* BaHgSi (space group P6_3/mmc, No. 194): r2SCAN ΔEf -0.49 eV per atom